Calculated properties

Task: estimate the rev-vdW-DF2 result for adsorbed C atom on O-precovered Rh(211), O precoverage 16.9 × 10¹⁴ cm⁻² (in-plane cell area 1.07 nm²) (remark: the surface itself rearranges; the layer has a lower arrangement that the search missed; may include a further rebuilding of the surface; the layer is metastable).
Answer: net Bader charge of the adsorbate -0.42 e, change in surface work function after adsorption 0.13 eV and highest harmonic vibrational frequency of the adsorbate 745 1/cm

Q: What does RPBE//r2SCAN+rVV10 give for initially bare Pd(111), after adsorbing 22.9 F per nm² (0.79 nm² cell) (remark: a rebuilt layer, which a real surface needn't reach; r2SCAN+rVV10 missed its lab check on level shifts; r2SCAN+rVV10's magnetism here may be an artefact)?
A: The work function is 5.93 eV and the modification-induced work function change, ΔΦ is 0.90 eV.

Task: estimate the r²SCAN result for a Ga atom (bonded to 5 O; 3.88 Å from the defect) at an O vacancy (charge +2; the missing O was bonded to 3 Ga; nearest metals Ga at 1.8 Å, Ga at 2.0 Å, Ga at 2.4 Å, Ga at 3.2 Å and Ga at 3.2 Å) in amorphous oxide of Ga and Zn in the atomic ratio 5:1 (remark: not checked against measurements; a learned potential made the glass; without the cell's charged background, about 0.2 eV higher per unit of positive charge; with the core hole its sign may differ).
Answer: Ga 1s binding energy shift in the initial-state approximation, relative to the Ga mean in the pristine film -0.07 eV and ΔEB(Ga 1s, initial state) with respect to the same site in the defect-free cell 0.12 eV

Task: estimate the HSE06 ΔSCF on r2SCAN+rVV10 geometries result for a C atom (in C4H10GaO; bonded to 2 H, O and C) of the adsorbed product of the step O-GaEt2* + N2O → O-GaEt(OEt)* + N2 (earlier: GaEt3 binds at O-H and loses Et as C2H6) on (010) β-Ga2O3 hydroxylated to 5.8 bridging and 5.8 terminal OH/nm² (adsorbate coverage of 0.73 per nm²) (remark: its lab check passed, but had no case like this; the product may have lower forms).
Answer: C 1s BE (vs. E_vac of the adsorbate-free surface, one-point calibration to experiment) 291.40 eV

Task: estimate the HSE06 result for Cl on C's site next to Sc on Si's site in 4H-SiC in P63mc (4H polytype, charge +1, spin 1/2, on the quasi-cubic site of C and the quasi-cubic site of Si, about Cs symmetry, nucleus: Si with 3 C at 1.83 to 1.84 Å, 1 Cl at 2.53 Å and 2 Si at 2.60 to 2.61 Å, with the most spin) (remark: the isotropic part lacks core polarization).
Answer: ²⁹Si isotropic hyperfine coupling constant -133 MHz and anisotropic ²⁹Si hyperfine constant b (A∥ = a + 2b) -52.6 MHz

Q: What does PBEsol give for a (111) superlattice composed of the perovskites BaTiO3 and BaSnO3 (alternating layers 3 and 1 cation planes thick, mechanically free) (remark: not checked against measurements)?
A: The relative energy ΔE referenced to 0.75 perovskite BaTiO3 and 0.25 perovskite BaSnO3 is 2.0 meV per formula unit.

Q: What does harmonic transition-state theory on optB88-vdW//rev-vdW-DF2 give for the reaction Cu(dmap)2* → Cu(CH3N(CH3)CH2C(CH3)O)(dmap)* + H* on Al-terminated θ-CuAl2(001) precovered with 5.5 C2H5 per nm² (1.83 nm² cell, dmap: 1-dimethylamino-2-propoxide) (remark: the same calculation in rev-vdW-DF2 missed its lab check on clean surfaces' barriers; the surface itself rearranges; the layer rearranges into a higher form than its reference, and a lower one may exist; may be too fast, as any rise to the separated fragments isn't counted)?
A: The log10 of the reactive sticking coefficient at 300 °C, neglecting site blocking by the layer is -15.2.

Q: What does rev-vdW-DF2 give for one Cd atom on suspended single-layer 1H-TaS2 with one O substituting for S on the upper side (adsorption site on approach from below) (remark: the same calculation in r2SCAN+rVV10 missed its lab check)?
A: The signed height from the midplane of the layer, positive above is -3.56 Å.